Simulation summary

Compound; Space group; Case; Functional; Calculated minimum direct energy gap [eV]
Ge3Si7; Cm; +2.4% uniaxial strain parallel to [100]; HSE06@PBE; 1.150